compound & space group & case & method & result \\
\hline
RuMgAs$_2$ & No. 160 & in the MgRuP$_2$ lattice & DFT-PBE & mean distance to the closest neighbouring atom 2.343 Å; average As-site bond length (first coordination sphere) 2.380 Å \\
Hg2AsBr & P3m1 & keeping the Cd2AsBr lattice & DFT-PBEsol & mean distance to the closest neighbouring atom 2.633 Å; average Hg-site bond length (first coordination sphere) 2.707 Å \\